DFT results

Crystal & System & Method & net adsorbate charge (Bader partitioning of the electron density) [e] & ΔΦ (after minus before adsorption) [eV] & Highest harmonic wavenumber of the adsorbate [cm⁻¹] \\
\hline
CO adsorbed on Ru(0001) precovered with 9.8 CO per nm² & 1.02 nm² cell & rev-vdW-DF2 & -0.35 & 0.12 & 1774 \\